{"formula": "monoclinic (P21/c) Hf0.5Zr0.5O2 with Ba on 3.12% of the cation sites and compensating vacancies on 1.56% of the O sites", "case": "clamped to the polar phase's (001) plane at -1% biaxial strain, in its own lowest orientation, one quasi-random Zr16Hf15BaO63 cell", "xc": "r2SCAN+rVV10", "mean Born dynamical charge of Ba [e]": 2.89, "mean Born dynamical charge of Hf [e]": 5.18, "mean Born dynamical charge of Zr [e]": 5.24, "mean Born dynamical charge of O [e]": -2.61}
{"formula": "polar Pca2₁ HfO2 containing Ba on 3.12% of cation sites together with compensating O-site vacancies on 1.56% of O sites", "case": "(001) film, +2% biaxial strain, one Hf31BaO63 SQS", "xc": "r2SCAN+rVV10", "mean Born dynamical charge of Ba [e]": 2.84, "mean Born dynamical charge of Hf [e]": 5.18, "mean Born dynamical charge of O [e]": -2.59}
{"formula": "tetragonal P42/nmc HfO2 with Ba substituting 6.25% of the cation sites and charge-compensating vacancies on 3.12% of the O sites", "case": "fully relaxed, single Hf30Ba2O62 SQS", "xc": "r2SCAN+rVV10", "remark": "the tetragonal cell is distorted, and is tetragonal only on average", "mean Born dynamical charge of Ba [e]": 2.84, "mean Born dynamical charge of Hf [e]": 5.19, "mean Born dynamical charge of O [e]": -2.60}
{"formula": "polar Pca2₁ ZrO2 containing Ba on 3.12% of cation sites together with compensating O-site vacancies on 1.56% of O sites", "case": "(001) film, -1% biaxial strain, one Zr31BaO63 SQS", "xc": "r2SCAN+rVV10", "mean Born dynamical charge of Ba [e]": 2.87, "mean Born dynamical charge of Zr [e]": 5.36, "mean Born dynamical charge of O [e]": -2.68}